Simulation summary

* tetragonal MgVGe (space group P4/nmm): DFT-PBEsol B_0 97 GPa
* cubic Sc₅AuS₈ (space group F4̄3m): DFT-PBEsol B_0 83 GPa
* Hf2Zr3TiN6 (space group P-62m): DFT-PBEsol B_0 269 GPa
* tetragonal NbNi₄Al₅ (space group P4/mmm): MACE-MPA-0 (machine-learned potential) B_0 172 GPa
* orthorhombic ordered Mg₀.₅Hg₀.₅Te (space group Pmn2₁): PET-MAD-S 1.6 (machine-learned potential) B_0 37 GPa
* trigonal HgSnSe (space group P3m1): optPBE-vdW B_0 18 GPa
* Cu2PtIn (space group I4/mmm): PET-MAD-S 1.6 (machine-learned potential) B_0 142 GPa
* triclinic SiO₂ (space group P1): DFT-PBEsol B_0 51 GPa; vs measured: SiO2 (phase not stated): bulk modulus 37.8 GPa (298 K, crystalline, molar volume 22.69 cm3)